Calculated properties

1. aluminum at the [1-10] tilt Σ11 (113) symmetric coincidence-site-lattice grain boundary in FCC Au, on the most open Au site of the GB, 1 solute/0.71 nm²: DFT-r2SCAN (remark: this method missed its lab check) energy change on moving the solute from a substitutional site in bulk Au to the segregation site 0.11 eV